First-principles data

At the transition-state theory on rev-vdW-DF2//r2SCAN+rVV10 level, bis(cyclopentadienyl)dimethylhafnium adsorbed on a full inhibitor layer of aniline (bound by aniline → C6H6N* + ½ H2; 2.7 per nm²) on pristine W(110) (A = 1.48 nm², P = 10 Pa) (remark: not checked against measurements; its electronic state is in doubt; with estimated vibrations) shows a common logarithm of the fraction of sites occupied by the intact molecule at equilibrium at 250 °C, disregarding reactions of -7.8.